| Formula | Space group | Functional | Remark | Theoretical lowest direct band-gap energy E_dir [eV] |
|---|---|---|---|---|
| Ga6AsSb5 | Pmm2 | M08-SO | doubtful: the run may have ended in a false, metastable or unconverged electronic or spin state | 0.879 |